Computed values

Crystal; Symmetry; Case; Method; net unpaired spin inside the atomic Voronoi polyhedron [electrons]
monoclinic HfO2; P21/c; Ti on Hf's site next to a vacancy of O, charge +1, spin 1/2, on the O site with 3 Hf at a mean 2.08 Å, about C1 symmetry, nucleus: Hf with 7 O at 2.06 to 2.27 Å, 3.32 Å from the atom with the most spin; DD-PBE0 on HSE06 geometries; 0.003